Simulation summary

DFT (r2SCAN) predicts that In₇Ni₂La₃ (space group Cmmm, No. 65) has a bulk modulus B_0 of 68 GPa.
DFT (r2SCAN) gives CrGaO₃ (space group R-3, No. 148) a bulk modulus B_0 of 235 GPa.
DFT (r2SCAN) gives MgTe (space group Fm-3m) a bulk modulus B_0 of 50 GPa.
DFT (r2SCAN) gives In₂Ba (space group Imma, No. 74) a bulk modulus B_0 of 35 GPa.
DFT (r2SCAN) predicts that BiLi₃O₄ (space group Pnma, No. 62) has a bulk modulus B_0 of 57 GPa.
DFT (r2SCAN) gives yttrium orthoscandate (YScO₃) (space group Ibca, No. 73) a bulk modulus B_0 of 162 GPa.
r2SCAN+rVV10 predicts that Sc₃Te₃Se (space group I4₁32, No. 214) has a bulk modulus B_0 of 53 GPa.
DFT (r2SCAN) gives SnCoGe (space group F-43m, No. 216) a bulk modulus B_0 of 120 GPa.